formula	symmetry	method	formation energy [eV per atom]
ordered Hf0.75Zr0.25Mn2	No. 156	SevenNet-0 (machine-learned potential)	-0.3